Compound, System, Functional, Remark, Result
W(110) slab with a p(2×1) array of O adatoms in threefold-coordinated hollows (½ monolayer), "C atom (in C2H5; bonded to 3 H and C) of the adsorbed product of the step ZnEt2 → ZnEt* + Et*, coverage 0.88 per nm²", r2SCAN+rVV10, the product may have lower forms, bond distance R(C–H) 1.09 Å; C–C bond length 1.54 Å; Δz above the uppermost heavy atom of the adsorbate-free surface 1.9 Å
(0001) face of beta-Si3N4 bearing 6.0 NH2 and 6.0 NH species per square nanometre, "C atom (in a molecule with no bond to the surface; bonded to H, 2 C and Zr; one of 5 alike) of intact adsorbed ZrCp(NMe2)3, coverage 0.67 per nm²", r2SCAN+rVV10, -, bond distance R(C–H) 1.08 Å; shortest C–C bond length 1.41 Å; maximum C–C bond length 1.42 Å; bond distance R(C–Zr) 2.58 Å; Δz above the uppermost heavy atom of the adsorbate-free surface 6.1 Å
bare (0001)-oriented ruthenium surface, "C atom (bonded to 2 H and 2 C) of intact adsorbed Si(nPr)(OMe)3, coverage 0.63 per nm²", r2SCAN+rVV10, -, bond distance R(C–H) 1.10 Å; shortest C–C bond length 1.52 Å; maximum C–C bond length 1.53 Å; Δz above the uppermost heavy atom of the adsorbate-free surface 3.5 Å
bare (111)-oriented iridium surface, "C atom (in CH2O; bonded to 2 H and O, and to Ir of the surface) of the adsorbed product of the step OMe* → H2C=O* + H* (earlier: OMe is adsorbed alone), coverage 0.98 per nm²", r2SCAN+rVV10, the product may have lower forms, bond distance R(C–H) 1.09 Å; bond distance R(C–O) 1.42 Å; C–Ir bond length to the surface 2.08 Å; Δz above the uppermost heavy atom of the adsorbate-free surface 2.0 Å
"hydroxylated monoclinic ZrO2(001), with 7.5 bridging OH per nm²", "C atom (in CH3AlCl; bonded to 3 H and Al) of the adsorbed product of the step O-H* + AlMe2Cl → O-AlMeCl* + CH4, coverage 0.93 per nm²", r2SCAN+rVV10, the product may have lower forms, bond distance R(C–H) 1.09 Å; bond distance R(C–Al) 1.96 Å; Δz above the uppermost heavy atom of the adsorbate-free surface 2.6 Å
"hydroxylated MgO(111), with 13.1 bridging OH per nm²", "C atom (bonded to 3 H and In; one of 3 alike) of intact adsorbed InMe3, coverage 1.09 per nm²", r2SCAN+rVV10, -, bond distance R(C–H) 1.09 Å; bond distance R(C–In) 2.20 Å; Δz above the uppermost heavy atom of the adsorbate-free surface 3.0 Å
(101) surface of α-cristobalite SiO2 with a single-silanol density of 4.9 nm⁻², "C atom (in C9H22O4V; bonded to 3 H and C; one of 6 alike) of the adsorbed product of the step O-H* + VO(OiPr)3 → O-V(OH)(OiPr)3*, coverage 0.61 per nm²", r2SCAN+rVV10, the product may have lower forms, bond distance R(C–H) 1.09 Å; C–C bond length 1.51 Å; Δz above the uppermost heavy atom of the adsorbate-free surface 2.5 Å
"bare θ-TaN(0001), ending in Ta", "C atom (in C2H5O; bonded to 2 H, O and C) of reacted EtOH (split into C2H5O (on Ta) and H (on Ta)), coverage 1.12 per nm²", r2SCAN+rVV10, "the surface is metastable, as it has a lower form; other products may be lower", bond distance R(C–H) 1.09 Å; bond distance R(C–O) 1.47 Å; C–C bond length 1.50 Å; Δz above the uppermost heavy atom of the adsorbate-free surface 2.8 Å
bare (111)-oriented copper surface, "C atom (bonded to 2 H, N and C) of intact adsorbed AlH3(NEtMe2), coverage 1.14 per nm²", r2SCAN+rVV10, "at best metastable, as a reacted form is lower", bond distance R(C–H) 1.10 Å; bond distance R(C–N) 1.49 Å; C–C bond length 1.52 Å; Δz above the uppermost heavy atom of the adsorbate-free surface 3.1 Å
"bare, unpassivated (100) TiN", "C atom (bonded to 3 H and Si) of intact adsorbed SiMeCl3, coverage 0.86 per nm²", r2SCAN+rVV10, "at best metastable, as a reacted form is lower", bond distance R(C–H) 1.09 Å; bond distance R(C–Si) 1.88 Å; Δz above the uppermost heavy atom of the adsorbate-free surface 2.9 Å
clean NiSi(010) surface (indexed in Pnma with b as the shortest axis), "C atom (bonded to H and 2 C, and to Si of the surface) of intact adsorbed RuCp2, coverage 0.89 per nm²", r2SCAN+rVV10, "the thin slab distorts; the surface is metastable, as it has a lower form; partly dissociated, with a bond stretched by over 18%", bond distance R(C–H) 1.09 Å; shortest C–C bond length 1.46 Å; maximum C–C bond length 1.50 Å; C–Si bond length to the surface 1.99 Å; Δz above the uppermost heavy atom of the adsorbate-free surface 1.9 Å
bare (0001)-oriented cobalt surface, "C atom (bonded to H, C and S, and to Co of the surface; one of 2 alike) of intact adsorbed thiophene, coverage 1.19 per nm²", r2SCAN+rVV10, "at best metastable, as a reacted form is lower", bond distance R(C–H) 1.08 Å; C–C bond length 1.44 Å; bond distance R(C–S) 1.79 Å; C–Co bond length to the surface 1.99 Å; Δz above the uppermost heavy atom of the adsorbate-free surface 2.1 Å
"OH- and H-passivated Ge(100)-2×1 (one of each per dimer, OH lining one side of the row and H the other)", "C atom (in C5H5Mg; bonded to H, 2 C and Mg; one of 5 alike) of the adsorbed product of the step O-H* + MgCp2 → O-Mg(C5H5)* + CpH, coverage 0.78 per nm²", r2SCAN+rVV10, the product may have lower forms, bond distance R(C–H) 1.08 Å; C–C bond length 1.42 Å; bond distance R(C–Mg) 2.35 Å; Δz above the uppermost heavy atom of the adsorbate-free surface 1.8 Å
hydroxylated hexagonal La2O3(0001) (10.0 OH/nm²), "C atom (in C4H10AlO; bonded to H, O and 2 C) of the adsorbed product of the step O-H* + AlMe2(OiPr) → O-AlMe(OiPr)* + CH4, coverage 0.83 per nm²", r2SCAN+rVV10, "one of several forms of this termination; the surface is metastable, as it has a lower form; the product may have lower forms", bond distance R(C–H) 1.10 Å; bond distance R(C–O) 1.43 Å; C–C bond length 1.52 Å; Δz above the uppermost heavy atom of the adsorbate-free surface 2.3 Å
pristine (-111) facet of m-HfO2, "C atom (bonded to 3 H and Si; one of 3 alike) of intact adsorbed SiHMe3, coverage 0.76 per nm²", r2SCAN+rVV10, -, bond distance R(C–H) 1.09 Å; bond distance R(C–Si) 1.86 Å; Δz above the uppermost heavy atom of the adsorbate-free surface 2.9 Å
bare (110)-oriented molybdenum surface, "C atom (bonded to H, C and 2 Co, and to 3 Mo of the surface) of intact adsorbed dicobalt hexacarbonyl tert-butylacetylene, coverage 0.65 per nm²", r2SCAN+rVV10, "partly dissociated, with a bond stretched by over 18%", bond distance R(C–H) 1.21 Å; C–C bond length 1.43 Å; minimum C–Co bond length 2.06 Å; longest C-Co bond distance 2.27 Å; minimum C–Mo bond distance to the substrate 2.22 Å; longest C–Mo(surf) bond length 2.55 Å
"bare, unpassivated (110) NiAl", "C atom (bonded to H and 2 C; one of 4 alike) of adsorbed MgCp2 (with a ligand detached from its metal), coverage 1.08 per nm²", r2SCAN+rVV10, "partly dissociated, with a bond stretched by over 18%", bond distance R(C–H) 1.08 Å; shortest C–C bond length 1.40 Å; maximum C–C bond length 1.45 Å; Δz above the uppermost heavy atom of the adsorbate-free surface 2.4 Å
fluorinated hexagonal (wurtzite) ZnO(10-10) with a surface F density of 11.9 nm⁻², "C atom (bonded to 2 H, O and C) of intact adsorbed EtOH, coverage 0.75 per nm²", r2SCAN+rVV10, "the surface is metastable, as it has a lower form", bond distance R(C–H) 1.09 Å; bond distance R(C–O) 1.45 Å; C–C bond length 1.51 Å; Δz above the uppermost heavy atom of the adsorbate-free surface 1.4 Å
bare (110)-oriented tantalum surface, "C atom (bonded to 3 H and Si; one of 3 alike) of intact adsorbed SiMe3Cl, coverage 0.81 per nm²", r2SCAN+rVV10, "at best metastable, as a reacted form is lower", bond distance R(C–H) 1.09 Å; bond distance R(C–Si) 1.84 Å; Δz above the uppermost heavy atom of the adsorbate-free surface 4.1 Å
"bare, unpassivated amorphous Al2O3", "C atom (bonded to 2 H, C and S) of intact adsorbed EtSH, coverage 0.90 per nm²", r2SCAN+rVV10, "one small patch, and a learned potential made the glass; at best metastable, as a reacted form is lower", bond distance R(C–H) 1.09 Å; C–C bond length 1.51 Å; bond distance R(C–S) 1.84 Å; Δz above the uppermost heavy atom of the adsorbate-free surface 2.2 Å
adsorbate-free (111) surface of CoSi2 with Si/Co/Si as its top three atomic layers, "C atom (bonded to H and 2 C; one of 3 alike) of intact adsorbed NiCp2, coverage 0.91 per nm²", r2SCAN+rVV10, "partly dissociated, with a bond stretched by over 18%", bond distance R(C–H) 1.08 Å; shortest C–C bond length 1.40 Å; maximum C–C bond length 1.41 Å; Δz above the uppermost heavy atom of the adsorbate-free surface 3.3 Å